First-principles data

| Formula | Case | Functional | Remark | Energy of adsorption, negative when adsorption is favorable [eV] |
|---|---|---|---|---|
| Al(NEt2)3 adsorbed on α-cristobalite SiO2(101) with 4.9 single silanols per nm² | molecular adsorption, coverage 0.61 nm⁻² | rev-vdW-DF2//r²SCAN+rVV10 | the same calculation in r2SCAN+rVV10 missed its lab check; counts from the monomer, though the vapour can be largely dimers; at best metastable, as a reacted form is lower in r2SCAN+rVV10 | -1.33 |